DFT results

When Li<sub>5</sub>PS (space group P4/mmm) is calculated with RPA@r²SCAN, the formation energy is -1.09 eV atom⁻¹.